Within DFT (r2SCAN), AlAs₄In₄Sb (R3m) (remark: doubtful: two programs disagree under PBEsol) is found to have a lattice thermal conductivity κL along c at 300 K of 8.264 W/(m·K).
Within DFT (PBEsol), CsLiO (P4/nmm) (remark: doubtful: the k-mesh, or the interpolation on it, may be too coarse) is found to have a lattice thermal conductivity κL along c at 300 K of 0.293 W/(m·K).
tetragonal O₃PbTi was studied in DFT (PBEsol) (remark: doubtful: two programs disagree under PBEsol), where its lattice thermal conductivity κL along c at 300 K equals 3.466 W/(m·K). When O3PbTi (P4mm) is measured, the thermal conductivity is 2 W/(m K) (single crystal).
Within DFT (PBEsol), As₂Ga₃P (I-4m2) (remark: doubtful: two programs disagree under PBEsol) is found to have a lattice thermal conductivity κL along c at 300 K of 25.22 W/(m·K).